DFT results

## Cu4In3AuSn4 (space group I-42m)
LAK results
remark: doubtful: it includes the strain energy of another functional's geometry
enthalpy of mixing ΔH<sub>mix</sub> from the P42/mmc end members CuInSn and CuAuSn: 6.318 meV/atom

## Cu2InAuSn2 (space group P-4m2)
LAK results
remark: doubtful: it includes the strain energy of another functional's geometry
enthalpy of mixing ΔH<sub>mix</sub> from the P42/mmc end members CuInSn and CuAuSn: 1.922 meV/atom